Computed values

| Compound | System | Method | Remark | Result |
|---|---|---|---|---|
| reaction AlH2(N(CH3)2)* → AlH2* + N(CH3)2* on Al/Cu-terminated η2-CuAl(001) (axes b < c < a) | - | rev-vdW-DF2 | - | Al-N separation at the saddle point for the dissociating bond 3.32 Å; magnitude of the imaginary frequency at the transition state in the rigid-slab approximation 20 cm-1; change in forward activation energy on including zero-point energy -0.06 eV |
| reaction Al(N(CH3)2)3* → Al(N(CH3)2)2* + N(CH3)2* on Al-terminated RuAl(100) precovered with 1.9 Me-amd per nm² | 1.61 nm² cell, Me-amd: N,N'-dimethylacetamidinate | rev-vdW-DF2 | - | Al-N separation at the saddle point for the dissociating bond 3.30 Å; magnitude of the imaginary frequency at the transition state in the rigid-slab approximation 115 cm-1; Q_ads^TS (Bader, net) -0.57 e; change in forward activation energy on including zero-point energy -0.04 eV |
| Al(N(CH3)2)3* → Al(N(CH3)2)2* + N(CH3)2* step on NiAl(110) with mixed Al/Ni termination and a preadsorbed Cl layer of 6.1 atoms nm⁻² | 1.64 nm² cell | rev-vdW-DF2 | the layer rearranges into a higher form than its reference, and a lower one may exist; the search may have missed a lower arrangement of the layer | Al-N separation at the saddle point for the dissociating bond 3.12 Å; magnitude of the imaginary frequency at the transition state in the rigid-slab approximation 98 cm-1; Q_ads^TS (Bader, net) -0.17 e; change in forward activation energy on including zero-point energy -0.07 eV |